compound & case & theory & remark & result \\
\hline
Lu-doped m-Hf0.5Zr0.5O2 (P21/c), 6.25 cat% Lu, with 1.56% compensating O vacancies & lattice-matched to the polar phase's (111) plane under 0% biaxial strain, own minimum-energy orientation, cation disorder from a single Hf15Zr15Lu2O63 SQS & DFT-PBEsol & not checked against measurements; the monoclinic phase is strongly distorted & mean static permittivity (at fixed strain) 25.6; static permittivity normal to the film (at fixed strain, with its long axis at about 55° to the film's normal, its twofold axis at about 55° to the film's normal and the normal within its acute angle) 23.3; mean optical permittivity 5.05; lowest principal static permittivity (at fixed strain) 17.3; middle principal static permittivity (at fixed strain) 24.4; highest principal static permittivity (at fixed strain) 35.1 \\
Sr3Ti2O7 (Ruddlesden-Popper) & (001) film biaxially strained by -1%, I4/mmm structure, indexed on the parent RP cell with a ≤ b, single domain, clamped at constant strain, 0 K & DFT-PBEsol & the same calculation in r2SCAN+rVV10 missed its lab check & mean static permittivity 77.0; static permittivity normal to the film 32.7; static permittivity along a 99.2; static permittivity along b 99.2; static permittivity along c 32.7 \\
tetragonal (P42/nmc) phase of Hf0.5Zr0.5O2 doped with Y on 12.5% of cation sites, with 3.12% of the O sites vacant for charge compensation & lattice-matched to the polar phase's (001) plane under +2% biaxial strain, own minimum-energy orientation, cation disorder from a single Hf14Zr14Y4O62 SQS & DFT-r2SCAN & the same calculation in r2SCAN+rVV10 missed its lab check; the tetragonal cell is distorted, and is tetragonal only on average & mean static permittivity (at fixed strain) 31.0; static permittivity normal to the film (at fixed strain, with its fourfold axis in the film's plane) 33.9; lowest principal static permittivity (at fixed strain) 23.6; middle principal static permittivity (at fixed strain) 33.2; highest principal static permittivity (at fixed strain) 36.2 \\
P21/c monoclinic phase of HfO2 with Si dopants occupying 6.25% of cation sites & lattice-matched to the polar phase's (111) plane under 0% biaxial strain, own minimum-energy orientation, cation disorder from a single Hf30Si2O64 SQS & DFT (LDA) & not checked against measurements; the monoclinic phase is strongly distorted & mean static permittivity (at fixed strain) 23.2; static permittivity normal to the film (at fixed strain, with its long axis at about 55° to the film's normal, its twofold axis at about 55° to the film's normal and the normal within its acute angle) 19.9; mean optical permittivity 4.89; lowest principal static permittivity (at fixed strain) 15.7; middle principal static permittivity (at fixed strain) 22.3; highest principal static permittivity (at fixed strain) 31.4 \\
ZrO2 with the monoclinic P21/c structure and dual cation substitution by Ga (6.25%) and V (6.25%) & fully relaxed, single Zr28Ga2V2O64 SQS & DFT (LDA) & - & mean static permittivity (at fixed strain) 22.5; lowest principal static permittivity (at fixed strain) 17.0; middle principal static permittivity (at fixed strain) 25.2; highest principal static permittivity (at fixed strain) 25.3 \\
polar Pca2₁ phase of ZrO2 with 6.25 cat.% Si & (111) film, biaxial strain ε = +1%, one quasi-random cation arrangement in a Zr30Si2O64 cell & r2SCAN+rVV10 & not checked against measurements; the polar phase is strongly distorted & mean static permittivity (at fixed strain) 27.6; static permittivity normal to the film (at fixed strain) 27.7; mean optical permittivity 4.92; static permittivity along the long axis a (at fixed strain) 20.3; static permittivity along b (at fixed strain) 30.7; static permittivity along the polar axis c (at fixed strain) 31.6 \\
In/F co-substituted anatase TiO2 with 2 In on the Ti sublattice and 2 F on the O sublattice per 8 f.u. & minimum-energy configuration among those examined, no residual stress, sp. gr. P-421m, anatase parent-cell axes (a ≤ b), monodomain at constant strain and 0 K & DFT-PBEsol & the same calculation in r2SCAN+rVV10 missed its lab check & mean static permittivity 42.4; static permittivity along a 51.6; static permittivity along b 51.6; static permittivity along c 24.1 \\
anatase-phase TiO2 with 1 Pb substituted for Ti and 2 H inserted interstitially in a cell of 8 formula units & lowest-energy configuration found, relaxed to zero stress, space group P2, parent anatase axes with a ≤ b, single domain at 0 K and constant strain & r2SCAN+rVV10 with PBEsol's Born charges and ε∞ & this method missed its lab check & mean static permittivity 33.2; static permittivity along a 35.9; static permittivity along b 35.9; static permittivity along c 27.9 \\